Q: What does PBE0-D3(BJ) give for the gas-phase reaction SnH3(tBu) → SnH3 + tBu?
A: The bond dissociation enthalpy at 298 K is 230.0 kJ mol⁻¹ and the entropy of reaction at 298 K and 1 bar is 185 J/(mol K).

Q: What does CCSD(T)//PBE0-D3(BJ) give for the gas-phase reaction TaCl4(NH2) → TaCl3(NH2) + Cl?
A: The bond dissociation enthalpy at 298 K is 379.3 kJ mol⁻¹.

Q: What does CCSD(T)//PBE0-D3(BJ) give for the gas-phase reaction SeH(iBu) → SeH + iBu?
A: The bond dissociation enthalpy at 298 K is 265.7 kJ mol⁻¹.

Q: What does PBE0-D3(BJ) give for the gas-phase reaction ZrEt(NMe2)3 → ZrEt(NMe2)2 + NMe2 (remark: not checked against measurements)?
A: The bond dissociation enthalpy at 298 K is 361.4 kJ mol⁻¹ and the entropy of reaction at 298 K and 1 bar is 191 J/(mol K).

Task: estimate the CCSD(T)//PBE0-D3(BJ) result for the gas-phase reaction Hf(NHMe)4 → Hf(NHMe)3 + NHMe (remark: not checked against measurements).
Answer: bond dissociation enthalpy at 298 K 410.5 kJ mol⁻¹

Q: What does ωB97M(2)//PBE0-D3(BJ) give for the gas-phase reaction SbH2(OtBu) → SbH2 + OtBu (remark: not checked against measurements)?
A: The bond dissociation enthalpy at 298 K is 275.5 kJ mol⁻¹.

Q: What does ωB97M-V//PBE0-D3(BJ) give for the gas-phase reaction Sn(allyl)2 → Sn(allyl) + allyl (remark: not checked against measurements)?
A: The bond dissociation enthalpy at 298 K is 180.1 kJ mol⁻¹, the Gibbs free energy change of the reaction at 298 K and 1 bar is 129 kJ mol⁻¹, the Gibbs free energy change of the reaction at 500 K and 1 bar is 93 kJ mol⁻¹ and the Gibbs free energy change of the reaction at 700 K and 1 bar is 57 kJ mol⁻¹.

Q: What does CCSD(T)//PBE0-D3(BJ) give for the gas-phase reaction TaMe2 → TaMe + Me (remark: a ground state's spin is unsure)?
A: The bond dissociation enthalpy at 298 K is 293.8 kJ mol⁻¹.

Q: What does PBE0-D3(BJ) give for the gas-phase reaction Ag(MeCp) → Ag + MeCp (remark: not checked against measurements)?
A: The bond dissociation enthalpy at 298 K is 132.1 kJ mol⁻¹ and the entropy of reaction at 298 K and 1 bar is 122 J/(mol K).

Q: What does ωB97M-V//PBE0-D3(BJ) give for the gas-phase reaction AlCl → Al + Cl (remark: not checked against measurements)?
A: The bond dissociation enthalpy at 298 K is 516.8 kJ mol⁻¹, the Gibbs free energy change of the reaction at 298 K and 1 bar is 486 kJ mol⁻¹, the Gibbs free energy change of the reaction at 500 K and 1 bar is 465 kJ mol⁻¹ and the Gibbs free energy change of the reaction at 700 K and 1 bar is 444 kJ mol⁻¹.

Q: What does ωB97M-V//PBE0-D3(BJ) give for the gas-phase reaction Zr(NCO)(NMe2)3 → Zr(NMe2)3 + NCO (remark: not checked against measurements)?
A: The bond dissociation enthalpy at 298 K is 528.3 kJ mol⁻¹, the Gibbs free energy change of the reaction at 298 K and 1 bar is 479 kJ mol⁻¹, the Gibbs free energy change of the reaction at 500 K and 1 bar is 444 kJ mol⁻¹ and the Gibbs free energy change of the reaction at 700 K and 1 bar is 409 kJ mol⁻¹.

Q: What does ωB97M-V//PBE0-D3(BJ) give for the gas-phase reaction NH2Cl → NH2 + Cl (remark: not checked against measurements)?
A: The bond dissociation enthalpy at 298 K is 258.9 kJ mol⁻¹, the Gibbs free energy change of the reaction at 298 K and 1 bar is 223 kJ mol⁻¹, the Gibbs free energy change of the reaction at 500 K and 1 bar is 198 kJ mol⁻¹ and the Gibbs free energy change of the reaction at 700 K and 1 bar is 173 kJ mol⁻¹.

Task: estimate the r2SCAN-D4//PBE0-D3(BJ) result for the gas-phase reaction MnI → Mn + I.
Answer: bond dissociation enthalpy at 298 K 269.2 kJ mol⁻¹

Q: What does CCSD(T)//PBE0-D3(BJ) give for the gas-phase reaction InEt → In + Et (remark: not checked against measurements; spin-orbit coupling is treated only roughly)?
A: The bond dissociation enthalpy at 298 K is 189.8 kJ mol⁻¹.

Task: estimate the CCSD(T)//PBE0-D3(BJ) result for the gas-phase reaction Si(NMe2)3(NEt2) → Si(NMe2)2(NEt2) + NMe2 (remark: not checked against measurements).
Answer: bond dissociation enthalpy at 298 K 416.0 kJ mol⁻¹

Q: What does CCSD(T)//PBE0-D3(BJ) give for the gas-phase reaction BMe2F → BMeF + Me (remark: not checked against measurements)?
A: The bond dissociation enthalpy at 298 K is 438.8 kJ mol⁻¹.

Task: estimate the ωB97M-V//PBE0-D3(BJ) result for the gas-phase reaction Mo(OtBu)5 → Mo(OtBu)4 + OtBu (remark: not checked against measurements; a ground state's spin is unsure).
Answer: bond dissociation enthalpy at 298 K 261.2 kJ mol⁻¹, Gibbs free energy change of the reaction at 298 K and 1 bar 199 kJ mol⁻¹, Gibbs free energy change of the reaction at 500 K and 1 bar 157 kJ mol⁻¹ and Gibbs free energy change of the reaction at 700 K and 1 bar 115 kJ mol⁻¹

Task: estimate the ωB97M(2)//PBE0-D3(BJ) result for the gas-phase reaction Sr(OiPr)2 → Sr(OiPr) + OiPr (remark: not checked against measurements).
Answer: bond dissociation enthalpy at 298 K 379.1 kJ mol⁻¹

Task: estimate the ωB97M-V//PBE0-D3(BJ) result for the gas-phase reaction SnCl3(OtBu) → SnCl2(OtBu) + Cl.
Answer: bond dissociation enthalpy at 298 K 355.3 kJ mol⁻¹, Gibbs free energy change of the reaction at 298 K and 1 bar 313 kJ mol⁻¹, Gibbs free energy change of the reaction at 500 K and 1 bar 284 kJ mol⁻¹ and Gibbs free energy change of the reaction at 700 K and 1 bar 255 kJ mol⁻¹

Task: estimate the ωB97M-V//PBE0-D3(BJ) result for the gas-phase reaction InH2(CF3) → InH2 + CF3 (remark: not checked against measurements).
Answer: bond dissociation enthalpy at 298 K 273.7 kJ mol⁻¹, Gibbs free energy change of the reaction at 298 K and 1 bar 231 kJ mol⁻¹, Gibbs free energy change of the reaction at 500 K and 1 bar 202 kJ mol⁻¹ and Gibbs free energy change of the reaction at 700 K and 1 bar 173 kJ mol⁻¹

Q: What does ωB97M(2)//PBE0-D3(BJ) give for the gas-phase reaction HfCl4(NH3) → HfCl4 + NH3 (remark: not checked against measurements)?
A: The bond dissociation enthalpy at 298 K is 96.5 kJ mol⁻¹.

Q: What does ωB97M(2)//PBE0-D3(BJ) give for the gas-phase reaction RuBr3 → RuBr2 + Br (remark: not checked against measurements; spin-orbit coupling is treated only roughly)?
A: The bond dissociation enthalpy at 298 K is 202.5 kJ mol⁻¹.

Q: What does PBE0-D3(BJ) give for the gas-phase reaction Sb(OtBu)3 → Sb(OtBu)2 + OtBu (remark: not checked against measurements)?
A: The bond dissociation enthalpy at 298 K is 305.4 kJ mol⁻¹ and the entropy of reaction at 298 K and 1 bar is 205 J/(mol K).

Q: What does PBE0-D3(BJ) give for the gas-phase reaction AuI → Au + I (remark: not checked against measurements)?
A: The bond dissociation enthalpy at 298 K is 225.6 kJ mol⁻¹ and the entropy of reaction at 298 K and 1 bar is 91 J/(mol K).